{"compound": "Li2SiSe2S", "space_group": "Cmc21, #36", "method": "DFT-r2SCAN", "bulk modulus [GPa]": 35}